We ran r2SCAN + SOC on SnCu4Mn in F-43m and found that its anisotropy constant K is -0.21 MJ/m³ and its magnetocrystalline anisotropy energy is -0.11 meV per magnetic atom.